Computed values

β-Si3N4 (space group P63/m, no. 176), Ta_Si by DFT (r2SCAN) (remark: the spin is unsure) -> unpaired electrons (charge +1) 0.0, unpaired electrons (charge 0) 1, unpaired electrons (charge -3) 0.0, unpaired electrons (charge -4) 1
a-GaZnO (Ga:Zn = 1:1), Zn atom (bonded to 4 O; 2.94 Å from the defect) at an O vacancy holding one H (charge +1; as H on metal; the missing O was bonded to 2 Ga and 2 Zn; nearest metals Ga at 1.8 Å, Zn at 2.0 Å, Ga at 2.5 Å, Zn at 2.7 Å and Zn at 2.9 Å) by DFT (r2SCAN) (remark: not checked against measurements; a learned potential made the glass; without the cell's charged background, about 0.2 eV higher per unit of positive charge; with the core hole its sign may differ) -> initial-state Zn 1s binding-energy shift (relative to its element's mean in the defect-free film) 0.23 eV, initial-state Zn 1s binding-energy shift (relative to the same atom without the defect) 0.01 eV
bare W(110), reaction Hf(NMe2)4 → C8H23HfN4* + H* (by C-H scission; Hf(NMe2)4 = tetrakis(dimethylamido)hafnium) at a full inhibitor layer of C6H6 (bound by C6H6 → C6H5* + ½ H2; 2.7 per nm²), less one molecule per cell,, 1.48 nm² cell by optB88-vdW//r2SCAN+rVV10 (remark: not checked against measurements) -> transition-state energy (relative to the separated reactants) -0.60 eV, activation barrier (from the adsorbed state) 0.49 eV, shift of the transition-state energy by the inhibitor (inhibited less uninhibited surface, each at its best site) 2.32 eV, reaction energy (from the separated reactants to the adsorbed products) -1.82 eV
CH3Cl on unpassivated, bare Cu(111), not dissociated, surface concentration 1.14E14 cm-2 by r2SCAN+rVV10 (remark: this method missed its lab check) -> adsorption energy (negative if bound) -0.44 eV
hexagonal GaN, N_i–B_Ga, charge +1, spin 1, about Cs symmetry, nucleus: Ga with 4 N at 1.90 to 1.96 Å, 2.74 Å from the atom with the most spin, mean of 2 alike by hybrid DFT (HSE06) (remark: the isotropic part lacks core polarization) -> isotropic ⁶⁹Ga hyperfine coupling a 55.7 MHz, axial ⁶⁹Ga hyperfine coupling b (A∥ = a + 2b) 10.8 MHz
bimolecular gas-phase abstraction step SiCl3 + RhCl(CO)2 → SiCl4 + Rh(CO)2 by PBE0-D3(BJ)//ωB97X-D3(BJ) (remark: the same calculation in ωB97M-V missed its lab check on activation energies; the saddle lies below the separated products; part of the path wasn't followed, so the barrier may be higher) -> transition-state enthalpy at 298 K (relative to the separated reactants, doublet path) -104.3 kJ/mol
dissociation of adsorbed SiCl2I2 into adsorbed SiCl2I and an adsorbed I atom on Si-terminated MnP-type RhSi(011) (axes b < a < c) by RPBE//rev-vdW-DF2 -> energy of the transition state relative to the gas-phase reactant 0.45 eV
fluorinated α-Al2O3(0001) with 15.3×10¹⁴ F/cm², reaction Al* + 3 F* + 3 H2(g) → Al vacancy + AlH3(g) + 3 HF(g) at a top Al atom (originally bonded to 3 O and 3 F), in-plane supercell area: 1.37 nm2 by rev-vdW-DF2//r2SCAN+rVV10 (remark: r2SCAN+rVV10 missed its lab check on which materials etch) -> overall reaction energy per atom removed 9.11 eV
gas-phase reaction InMe2(NCO) → InMe2 + NCO by PBE0-D3(BJ) (remark: not checked against measurements) -> bond dissociation enthalpy at 298 K 398.8 kJ/mol, reaction entropy at 298 K and 1 bar 159 J/(mol K)
4H-SiC (space group P63mc, no. 186), Zn_Si, 4H crystal, h site of the Si sublattice, uncharged defect, spin 2S = 2, mean over all directions by r2SCAN + T-matrix and Boltzmann transport (remark: this method missed its lab check; leaves out scattering by the defect's spin or reorientation; rough, as its electronic state depends on the k-points) -> lattice thermal conductivity at 300 K (1e17 defects/cm³) 426 W/(m K), lattice thermal conductivity at 300 K (1e18 defects/cm³) 405 W/(m K), lattice thermal conductivity at 300 K (1e19 defects/cm³) 321 W/(m K), lattice thermal conductivity at 300 K (1e20 defects/cm³) 173 W/(m K)
gas-phase dissociative ionization e⁻ + AsHPh → AsPh + H⁺ + 2 e⁻ by r2SCAN-D4//ωB97X-D3(BJ) (remark: not checked against measurements) -> thermochemical threshold energy at 0 K 16.50 eV
an isolated pair of neutral F and Ne atoms, lowest electronic state found, relative to the separate atoms by scalar-relativistic Hartree-Fock (remark: not checked against measurements) -> interaction energy (0.3 Å apart) 961.6 eV, interaction energy (0.35 Å apart) 663.8 eV, interaction energy (0.4 Å apart) 467.5 eV, interaction energy (0.45 Å apart) 334.2 eV, interaction energy (0.5 Å apart) 241.2 eV, interaction energy (0.6 Å apart) 130.2 eV
amorphous SiO2 surface bearing 4.1 OH groups per nm², full inhibitor layer of imidazole (bound by imidazole → imidazole*), 1.45 nm² supercell, coverage of 4.8 molecules/nm² by r2SCAN+rVV10 (remark: one patch of a glass that a learned potential made; some protons have moved; the slab has a lower form; this layer may not form) -> fraction of the surface covered by the molecules' van der Waals spheres 0.88, diameter of the widest opening 2.0 Å, mean height of the molecules' top atoms above the surface 4.0 Å
reaction CH* → C* + H* on Si-terminated C54-TiSi2(111) by harmonic transition-state theory on RPBE//rev-vdW-DF2 -> log10 of the forward rate constant in s⁻¹ (200 °C) 1.4, log10 of the forward rate constant in s⁻¹ (300 °C) 3.5, log10 of the forward rate constant in s⁻¹ (400 °C) 5.0
ZnGaInO4 (space group P2/m, no. 10), O_i–Si_Ga, Ga and Zn ordered in rows, charge 0, spin 1/2, about C1 symmetry, nucleus: O with 2 Ga at 1.86 to 2.10 Å and 2 Zn at 1.93 to 2.01 Å, 4.61 Å from the atom with the most spin by PBEsol on HSE06 geometries (remark: this charge is never the stable one) -> isotropic ¹⁷O hyperfine coupling a -8.18 MHz, axial ¹⁷O hyperfine coupling b (A∥ = a + 2b) -5.32 MHz, quadrupole coupling eQVzz/h of ¹⁷O -1.85 MHz, net spin on the atom (in its Voronoi cell) 0.031 electrons
non-crystalline SiCN hydrogenated to 39 at.% H (cell formula Si36N22C28H54), reaction Si-CH3 + H2 → Si-H + CH4 of one molecule with one Si-CH3 bond, pre-reaction complex at one 1.87 Å Si–C bond chosen for a low-energy transition state, attacked Si bonded to 2 N and 2 C, leaving C bonded to 3 H and 1 Si at 109°, 110° and 114° to that bond by r2SCAN+rVV10 (remark: the glass is a bond-switching model) -> Bader charge of the attacked Si 2.90 e, Bader charge of the leaving C -0.70 e, Bader charge of the molecule's attacking H 0.00 e, Bader charge of the transferred H -0.01 e
bare, unpassivated (001) surface of the monoclinic polymorph of HfO2, surface Hf atom (bonded to 4 O and 2 H; 0.9 Å below the adsorbate-free surface's top heavy atom) beside reacted SiH4 (split into SiH3 (on Hf and O) and H (on Hf)), θ = 0.95 nm⁻² by r2SCAN+rVV10 (remark: the surface is metastable, as it has a lower form; other products may be lower) -> shortest bond length Hf-O 1.91 Å, longest bond length Hf-O 2.11 Å, shortest bond length Hf-H 1.97 Å, longest bond length Hf-H 2.21 Å
gas-phase reaction cyclo[C(CH(CH3)2)CH2CH2C(CH3)CHCH] → cyclo[C(CH3)CH2CH2C(CHCH3)CHCH] + CH3 by CCSD(T)//PBE0-D3(BJ) -> reaction enthalpy at 298 K 284.2 kJ/mol
2H-AlN, Zn_Al, net spin moment: 1 μB for charge 0, 0 μB for charge -1 by hybrid DFT (HSE06) (remark: such values missed their lab check) -> emission width at 0 K (electron capture at charge 0) 0.52 eV
an isolated pair of neutral Sr and Ag atoms, lowest electronic state found, relative to the separate atoms by scalar-relativistic PBE0 (remark: not checked against measurements) -> interaction energy (2.2 Å apart) 0.799 eV, interaction energy (2.4 Å apart) -0.277 eV, interaction energy (2.6 Å apart) -0.823 eV
the aqueous oxidation of the Si-Si bond of SiH-Si under the dimer of a nine-atom cage cut from Si(100) and capped with H (a cluster model of silicon) by HO2⁻, 3 further explicit waters, etchant at 1 mol/L, multistep oxidation by r2SCAN-D4/SMD//B3LYP-D4 (remark: this method missed its lab check; the vibrations don't confirm a saddle) -> Gibbs energy of the first transition state relative to the separated reactants (Si-O forms, 25 °C) 28.3 kJ/mol
the reaction CH2CNH* → CH2CN* + H* on Si-terminated NiSi2(111) by optB88-vdW//rev-vdW-DF2 (remark: the same calculation in rev-vdW-DF2 missed its lab check) -> activation barrier from the adsorbed reactant 1.52 eV, energy of the transition state relative to the gas-phase reactant -0.47 eV
gaseous Zn(CH2SiMe3)Cl, name: chloro(trimethylsilylmethyl)zinc by ωB97M-V//ωB97X-D3(BJ) -> vertical ionization energy 9.89 eV
gas-phase oxidative addition Mo(CH2CHCH2)Cp(CO) + NH3 → MoH(CH2CHCH2)(NH2)Cp(CO) by ωB97M-V//ωB97X-D3(BJ) (remark: this method missed its lab check on activation energies) -> activation enthalpy at 298 K (from separated reactants, singlet path) 38.6 kJ/mol